Simulation summary

Compound & Space group & Case & Method & Result & lab value \\
\hline
cubic LaAlO3 & Pm-3m & +1.5% biaxial strain in the (111) plane & DFT-PBE & lowest ω_opt(Γ) (< 0 if imaginary) 105.2 cm^-1 & - \\
wurtzite GaN & P6_3mc, hexagonal & +0.75% biaxial strain parallel to (0001) & DFT-PBEsol & lowest ω_opt(Γ) (< 0 if imaginary) 139.3 cm^-1; mean high-frequency relative permittivity 5.899; polarization-averaged long-wavelength refractive index 2.429 & unstrained GaN (wurtzite, P63mc): electronic permittivity 5.4, refractive index 2.4 (at 555 nm, 300 K) \\